| Crystal | Symmetry | Method | Result |
|---|---|---|---|
| La$_6$As$_5$S | C2/m | r2SCAN+rVV10 | average net Bader charge per La atom 1.67 e; average net Bader charge per As atom -1.71 e; average net Bader charge per S atom -1.44 e |
| Y$_2$IrIn$_8$ | P4/mmm | DFT-r2SCAN | average net Bader charge per Y atom 1.47 e; average net Bader charge per Ir atom -1.37 e; average net Bader charge per In atom -0.20 e |
| TaWB3 | Cmcm | DFT-r2SCAN | average net Bader charge per Ta atom 1.57 e; average net Bader charge per W atom 0.81 e; average net Bader charge per B atom -0.79 e |
| Ba$_2$CaRhO$_6$ | Fm-3m | DFT-r2SCAN | average net Bader charge per Ba atom 1.60 e; average net Bader charge per Ca atom 1.56 e; average net Bader charge per Rh atom 2.02 e; average net Bader charge per O atom -1.13 e |